First-principles data

When the electron-impact fragmentation of ZrCl2(NH2) gas into the cation ZrCl(NH2)⁺ and the atomic anion Cl⁻ is calculated with PBE0-D3(BJ)//ωB97X-D3(BJ) (remark: not checked against measurements), the thermochemical reaction threshold ΔE(0 K) is 8.39 eV.
We ran CCSD(T)//ωB97X-D3(BJ) on the gas-phase dissociative ionization e⁻ + RuMe2 → RuMe + CH3⁺ + 2 e⁻ (remark: not checked against measurements) and found that its thermochemical reaction threshold ΔE(0 K) is 12.13 eV.
When the gas-phase dissociative electron attachment e⁻ + Sn(NEtMe)4 → Sn(NEtMe)3⁻ + NEtMe is calculated with B2GP-PLYP-D3(BJ)//ωB97X-D3(BJ) (remark: not checked against measurements), the thermochemical reaction threshold ΔE(0 K) is 0.16 eV.
We ran ωB97M-V//ωB97X-D3(BJ) on the gas-phase dissociative electron attachment e⁻ + HfCl3(OEt) → HfCl3⁻ + OEt (remark: not checked against measurements; a structure keeps a stray imaginary mode) and found that its thermochemical reaction threshold ΔE(0 K) is 4.00 eV.
When the gas-phase dissociative ionization e⁻ + GaMe3(NHMe2) → GaMe3 + HNMe2⁺ + 2 e⁻ is calculated with r2SCAN-D4//ωB97X-D3(BJ) (remark: not checked against measurements), the thermochemical reaction threshold ΔE(0 K) is 8.82 eV.
When the gas-phase electron-impact dissociative ionization Bi(NH2) + e⁻ → Bi⁺ + NH2 + 2e⁻ is calculated with B2GP-PLYP-D3(BJ)//ωB97X-D3(BJ) (remark: not checked against measurements; an atom's spin-orbit lowering may be too small), the thermochemical reaction threshold ΔE(0 K) is 9.25 eV.
When the gas-phase dissociative ionization e⁻ + WCl5 → WCl4 + Cl⁺ + 2 e⁻ is calculated with CCSD(T)//ωB97X-D3(BJ) (remark: not checked against measurements), the thermochemical reaction threshold ΔE(0 K) is 15.63 eV.
When the gas-phase dissociative ionization e⁻ + SiCl3(OH) → SiCl3⁺ + OH + 2 e⁻ is calculated with ωB97M-V//ωB97X-D3(BJ) (remark: not checked against measurements), the thermochemical reaction threshold ΔE(0 K) is 13.31 eV.